Relaxed structures from a DFT study of the etch step HF(g) → F (on 1 Ga) + H (on 1 As) (HF splitting its H-F bond, starting over Ga and As) on bare In0.5Ga0.5As(110)

They can include metastable forms, forms that only their symmetry keeps from distorting, and reference structures, such as a clean host or a free molecule. Many lattices were held, and may come from another functional. Learned potentials proposed many of the starting structures, and made any amorphous part.

A slab (30 As, 1 F, 15 Ga, 1 H and 15 In atoms), relaxed in r2SCAN+rVV10 with the first 24 atoms held:
62
Lattice="10.1604 0 0 -0.0606 14.3474 0 0 0 22.5" pbc="T T F"
As 9.29 2.441 6
As 2.495 7.223 6.001
As 5.863 12.005 6.002
As 2.868 0.101 6.187
As 6.235 4.884 6.186
As 9.6 9.665 6.185
In 0.324 0.246 6.726
In 3.692 5.027 6.726
In 7.057 9.808 6.729
Ga 7.025 2.679 6.833
Ga 0.23 7.46 6.834
Ga 3.598 12.243 6.835
As 5.894 1.146 8.337
In 0.028 3.471 8.277
As 9.26 5.927 8.338
In 3.393 8.253 8.278
As 2.467 10.711 8.339
In 6.761 13.036 8.279
Ga 3.418 1.101 8.382
Ga 6.785 5.884 8.382
Ga -0.008 10.668 8.379
As 2.648 3.445 8.492
As 6.013 8.226 8.495
As 9.381 13.01 8.493
As 9.303 9.54 10.44
As 2.497 14.331 10.438
In 6.853 2.336 10.466
As 9.476 2.279 10.538
Ga 3.444 4.684 10.493
As 5.928 4.789 10.454
In 0.052 7.075 10.499
As 2.681 7.054 10.544
Ga 6.82 9.447 10.496
As 6.046 11.809 10.521
In 3.421 11.875 10.486
Ga 0.013 14.26 10.486
As 2.529 3.52 12.485
As 5.919 8.294 12.514
Ga 6.807 13.034 12.534
As 9.275 13.09 12.483
As 6.072 1.016 12.568
Ga 0.061 3.446 12.616
Ga 3.448 8.228 12.61
As 2.654 10.578 12.636
In 3.452 1.068 12.689
As 9.427 5.794 12.654
In 0.025 10.634 12.69
In 6.797 5.804 12.762
Ga 3.672 12.185 14.136
Ga 0.342 7.372 14.153
In 0.307 0.264 14.259
Ga 7.09 2.439 14.266
In 3.675 5.005 14.28
In 7.079 9.819 14.268
As 6.032 12.177 14.727
As 9.471 2.592 14.801
As 2.687 7.368 14.802
As 6.129 4.57 15.018
As 9.546 9.449 14.989
As 2.72 14.232 14.979
H 6.4 14.27 15.611
F 6.602 0.835 15.893

A slab (30 As, 1 F, 15 Ga, 1 H and 15 In atoms), relaxed in r2SCAN+rVV10 with the first 24 atoms held:
62
Lattice="10.1604 0 0 -0.0606 14.3474 0 0 0 22.5" pbc="T T F"
As 9.29 2.441 6
As 2.495 7.223 6.001
As 5.863 12.005 6.002
As 2.868 0.101 6.187
As 6.235 4.884 6.186
As 9.6 9.665 6.185
In 0.324 0.246 6.726
In 3.692 5.027 6.726
In 7.057 9.808 6.729
Ga 7.025 2.679 6.833
Ga 0.23 7.46 6.834
Ga 3.598 12.243 6.835
As 5.894 1.146 8.337
In 0.028 3.471 8.277
As 9.26 5.927 8.338
In 3.393 8.253 8.278
As 2.467 10.711 8.339
In 6.761 13.036 8.279
Ga 3.418 1.101 8.382
Ga 6.785 5.884 8.382
Ga -0.008 10.668 8.379
As 2.648 3.445 8.492
As 6.013 8.226 8.495
As 9.381 13.01 8.493
As 5.924 4.767 10.44
As 9.303 9.545 10.442
As 2.491 14.313 10.42
In 6.86 2.316 10.473
As 9.481 2.276 10.545
Ga 3.436 4.683 10.495
In 0.051 7.077 10.497
As 2.678 7.053 10.54
Ga 6.818 9.47 10.488
As 6.064 11.836 10.545
In 3.437 11.863 10.488
Ga 0.007 14.255 10.492
As 2.517 3.514 12.495
As 5.909 8.293 12.476
As 9.302 13.095 12.51
As 6.08 1.014 12.589
In 3.46 1.065 12.638
Ga 0.042 3.441 12.635
As 9.426 5.792 12.65
Ga 3.443 8.233 12.6
As 2.655 10.582 12.64
Ga 6.825 13.025 12.606
In 6.797 5.827 12.711
In 0.026 10.625 12.702
Ga 3.753 12.141 14.139
Ga 0.333 7.375 14.15
In 7.049 9.798 14.246
In 0.322 0.289 14.287
Ga 7.022 2.511 14.264
In 3.665 5.031 14.259
As 9.42 2.592 14.835
As 2.678 7.382 14.793
As 6.082 12.151 14.802
As 2.772 14.213 14.938
As 6.128 4.659 14.986
As 9.517 9.432 14.981
H 4.946 0.924 15.716
F 5.78 1.309 15.962

A slab (30 As, 1 F, 15 Ga, 1 H and 15 In atoms), relaxed in r2SCAN+rVV10 with the first 24 atoms held:
62
Lattice="10.1604 0 0 -0.0606 14.3474 0 0 0 22.5" pbc="T T F"
As 9.29 2.441 6
As 2.495 7.223 6.001
As 5.863 12.005 6.002
As 2.868 0.101 6.187
As 6.235 4.884 6.186
As 9.6 9.665 6.185
In 0.324 0.246 6.726
In 3.692 5.027 6.726
In 7.057 9.808 6.729
Ga 7.025 2.679 6.833
Ga 0.23 7.46 6.834
Ga 3.598 12.243 6.835
As 5.894 1.146 8.337
In 0.028 3.471 8.277
As 9.26 5.927 8.338
In 3.393 8.253 8.278
As 2.467 10.711 8.339
In 6.761 13.036 8.279
Ga 3.418 1.101 8.382
Ga 6.785 5.884 8.382
Ga -0.008 10.668 8.379
As 2.648 3.445 8.492
As 6.013 8.226 8.495
As 9.381 13.01 8.493
As 5.929 4.764 10.439
As 9.298 9.546 10.438
As 2.499 14.33 10.441
In 6.843 2.301 10.492
As 9.469 2.272 10.54
Ga 3.443 4.688 10.489
In 0.05 7.081 10.492
As 2.677 7.054 10.539
Ga 6.811 9.477 10.487
As 6.044 11.839 10.54
In 3.419 11.87 10.491
Ga 0.013 14.255 10.488
As 2.536 3.521 12.485
As 5.903 8.301 12.476
As 9.264 13.079 12.477
As 6.07 1.017 12.633
Ga 0.071 3.458 12.595
As 9.428 5.796 12.646
Ga 3.437 8.238 12.599
As 2.648 10.585 12.644
Ga 6.797 13.019 12.604
In 3.448 1.064 12.695
In 6.797 5.84 12.702
In 0.02 10.623 12.698
Ga 0.331 7.381 14.149
In 0.316 0.243 14.234
Ga 7.084 2.561 14.218
In 7.029 9.811 14.25
Ga 3.709 12.168 14.153
In 3.665 5.037 14.258
As 9.474 2.588 14.783
As 2.676 7.386 14.796
As 6.052 12.16 14.802
As 6.135 4.667 14.979
As 9.502 9.434 14.977
As 2.72 14.222 14.98
F 6.766 1.363 16.268
H 7.667 1.388 16.516
